DFT results

| compound | space group | theory | remark | result |
|---|---|---|---|---|
| Co₂Se₂ICl | No. 25 | r²SCAN+rVV10 | the magnetic order is undecided | magnetic moment per atom 0.01 Bohr magnetons per atom |
| MnRuP | No. 189 | r²SCAN | - | transport spin polarisation Pt (negative for minority spin) -56 %; ωp,min over all directions 2.16 eV; highest Drude plasma frequency along any direction 4.26 eV; product of bulk resistivity and electron mean free path 23.9 10⁻¹⁶ Ω m²; ρλ along the best axis 12.1 10⁻¹⁶ Ω m²; ρ0λ along the worst transport axis 47.2 10⁻¹⁶ Ω m² |
| BiInO₃ | No. 161 | r²SCAN | - | magnetic moment per atom 0.00 Bohr magnetons per atom |
| K₂CdSiTe₄ | No. 121 | r²SCAN with spin-orbit coupling | - | E_inv (r2SCAN, negative for inverted bands) 1.41 eV |